GGA-PBEsol gives LaY3N4 (Pm-3m) a computed bandgap of 0.00 eV.
r2SCAN meta-GGA gives Pu2ZnGa3 (R-3m) a cell volume per atom of 19.3 A^3/atom.
HSE06 hybrid DFT predicts that Si at the In position (Si_In) in D019 Ti3In (P63/mmc) (1 out of 6) has a substitutional energy of -1.24 eV.
HSE06 hybrid DFT gives CsRbSrSe2O8 (R3m) a density of 4.303 g cm⁻³, a mean NN distance of 1.896 Å, an a-axis lattice constant of 5.880 Å, a c-axis lattice parameter of 22.89 Å, an average nearest-neighbor distance around Rb (CN = 10) of 3.135 Å and an average nearest-neighbor distance around Cs (CN = 10) of 3.145 Å.
HSE12s predicts that the (111) surface plane of Mg2C (dimagnesium carbide) (Fm-3m) (film 15.7 angstroms in thickness) (remark: doubtful: it includes the strain energy of another functional's geometry) has a surface energy per unit area of 0.98 J/m2.
GGA-PBEsol gives MnNi3Sn8 (P422) a cell volume per atom of 18.6 A^3/atom.
HSE06 hybrid DFT gives Y at the Ta position (Y_Ta) in Ta2O5 (tantalum pentoxide) (Pmmn) (doped with 25% yttrium) a computed widest DOS gap near the Fermi level E_F of 3.082 eV and a computed energy gap between occupied and unoccupied states of 3.082 eV. In the lab, undoped Ta2O5 (orthorhombic) shows a band gap of 4.1 eV.
HISS predicts that the (100) surface plane of YbCu2Si2 (I4/mmm) (film 3.9 angstroms in thickness) (remark: doubtful: it includes the strain energy of another functional's geometry) has a surface energy per unit area of 1.38 J/m2.
PET-OMAD-S (machine-learned potential) gives a neutral Ge monovacancy (V_Ge) (site 2 of 8) in TaW2MoGe8 (Pm) (24-atom host supercell, chemical potentials taken from the elemental phases) an E_f of 1.63 eV.
DFT-LDA gives a 2D slab of Sb2Te3 (antimony telluride) an electron affinity (EA) of 4.49 eV.
DFT-LDA gives Zn at the In position (Zn_In) in TiVInC (P-3m1) (1 out of 8) (remark: doubtful: it includes the strain energy of another functional's geometry) a substitutional energy of 0.25 eV.
DFT-LDA gives neutral Ti on the Si site (Ti_Si) (next to 1 Ni, 3 Si and 3 Ti) in Ti2CoNi2Si10 (R-3m) (45-atom host supercell, chemical potentials taken from the elemental phases) (remark: doubtful: it includes the strain energy of another functional's geometry) an E_f of 1.58 eV.
r2SCAN meta-GGA predicts that Al substituting for Sn in NiCuSn2 (P-3m1) (1 in 18) has an average DOS within approximately ±0.4 eV of the Fermi level of 0.385 states/eV per atom.
r2SCAN meta-GGA gives Sn substituting for Ta in TaZnAl2 (P4/mmm) (1 in 8) a substitutional energy of 2.65 eV.
HSE06 hybrid DFT gives Ga2In6Sb5PAs2 (Cm) (remark: doubtful: it includes the strain energy of another functional's geometry) a GaIn3P3As–GaIn3Sb3As mixing energy (Pm endmembers as reference) of 17.63 meV per atom.
r²SCAN+SOC predicts that Ru2GeSi (Fm-3m) has a formation energy of -0.40 eV atom⁻¹.